Task: estimate the HSE06 result for ZrCoSi (Pnma, no. 62) (-3% (100) biaxial strain).
Answer: computed band gap E<sub>g</sub> 0.00 eV

Task: estimate the HSEsol result for Li<sub>2</sub>CaPH (Cmcm, no. 63) (using the Li<sub>2</sub>SrPH cell parameters).
Answer: computed band gap E<sub>g</sub> 1.77 eV

Task: estimate the rev-vdW-DF2 result for WMo<sub>2</sub>S<sub>2</sub>Te<sub>4</sub> (P3m1, no. 156) (+2% axial strain along [11-20] at fixed cross-section).
Answer: computed band gap E<sub>g</sub> 0.00 eV

Q: What does LDA give for Li2YScS4 (P2/m) (on the lattice of Li2YScSe4)?
A: The computed band gap E<sub>g</sub> is 1.72 eV.

Task: estimate the HSE06 result for Zr2NbMn2 (Immm).
Answer: computed band gap E<sub>g</sub> 0.00 eV

Task: estimate the rVV10 result for C<sub>26</sub>H<sub>12</sub>Se<sub>8</sub> (P-1, no. 2).
Answer: computed band gap E<sub>g</sub> 1.45 eV

Task: estimate the HSE06 result for Pu2Rh2In (P4/mbm) (+4.5% shear strain between [110] and [001]).
Answer: computed band gap E<sub>g</sub> 0.00 eV

Task: estimate the PBEsol result for TiAgGa (P6<sub>3</sub>/mmc, no. 194) (+0.5% (0001) biaxial strain).
Answer: computed band gap E<sub>g</sub> 0.00 eV